First-principles data

Q: What does PBEsol+DMFT give for V2WCN2 (Fmmm, no. 69) (fixed CrV2CN2 cell)?
A: The largest local d moment surviving at long times in the paramagnet is 0.427 μ_B, the highest instantaneous on-site magnetic moment of the d electrons is 1.784 μ_B and the quasiparticle mass enhancement 1/Z is 1.468.

Q: What does PBEsol+DMFT give for Cu2AgO4 (Imma, no. 74) (-1.5% (010) biaxial strain, out-of-plane dimension fixed)?
A: The largest local d moment surviving at long times in the paramagnet is 0.267 μ_B, the highest instantaneous on-site magnetic moment of the d electrons is 0.848 μ_B and the quasiparticle mass enhancement 1/Z is 1.746.